First-principles data

CrCo3 (Pm-3m) | hybrid DFT (HSE06) (remark: doubtful: it includes the strain energy of another functional's geometry) | formation energy: 1.02 eV per atom
CsPd2H (Fd-3m) | MACE-MPA-0 (machine-learned potential) | shear modulus (Hill average): 15.08 GPa | Young's modulus (Hill average): 41.64 GPa | elastic constant C11: 74.26 GPa | elastic constant C12: 50.33 GPa | elastic constant C44: 17.60 GPa | Poisson's ratio (Hill average): 0.381
BiCrO3 (R-3c) | PBE0 (remark: not the ground state) | net magnetic moment: 0.60 μB per atom [observed: BiCrO3 (C2/c): saturation moment per atom 0.01 μB (in a saturating field, approximate weak net moment of antiferromagnet, below 120 K)]
NiAs-type SnCu, (0001) in-plane biaxial strain of +2%, no out-of-plane cell relaxation | HISS | density of states within about 0.2 eV of the Fermi level: 0.258 states/eV per atom | mean Fermi velocity: 13.96 10⁵ m/s
Sn2SSe (R-3m) | DFT (LDA) | volume: 24.4 Å³ per atom
Sr3Ca3GeO8 (C2/m), +1.5% (001) biaxial strain | DFT-PBEsol | volume: 15.5 Å³ per atom
LiCd2AlSe4 (I-4) | DFT-PBEsol | lowest optical phonon at the zone centre (negative if imaginary): 48.81 cm⁻¹ | mean electronic relative permittivity: 6.187 | long-wavelength refractive index (mean over directions): 2.487 | birefringence (extraordinary less ordinary index): -0.036
MgSc2O4 (R3m) | PET-OMat-S (machine-learned potential) | elastic constant C44: 42.06 GPa | Poisson's ratio (Hill average): 0.331 | longitudinal speed of sound in a polycrystal: 7.864 km/s | transverse speed of sound in a polycrystal: 3.955 km/s | elastic Debye temperature: 574.2 K